Q: What does HISS give for extra H atom at an interstitial site near the amorphous ZrO2/amorphous Al2O3 interface (host a-Al2O3, depth from interface 1: 0.6 Å, bonded neighbors: 1 O at q = +1, 1 Al and 1 Zr at q = -1) (remark: one site in one model; the same calculation in HSE06 missed its lab check)?
A: The E(+1/-1) − E_V, with E_V of amorphous ZrO2 is 4.38 eV.